DFT results

Formula, Space group, Method, Remark, Bulk modulus B_0 [GPa], expt.
Cs2ClBr, Fm-3m, SevenNet-l3i5 (machine-learned potential), -, 14, -
zinc blende tin carbide, -, PET-OMAD-S (machine-learned potential), -, 128, -
PtCuAl3, P3m1, EAM (force field), doubtful: it relaxed to a cell whose proportions differ from the given one's by over 8%, 87, -
HfZrI4Cl4, P2, DFT (LDA), -, 22, -
cubic zirconium oxysulfide, -, DFT-PBEsol, -, 144, -
NbTiO4, Pc, MACE-MPA-0 (machine-learned potential), -, 165, -
ReO3-type tungsten trioxide, -, PET-MAD-S 1.6 (machine-learned potential), -, 220, WO3 (P21/c): bulk modulus = 27 GPa
Fe2Co4ZnSi, R-3m, PET-OMat-S (machine-learned potential), -, 203, -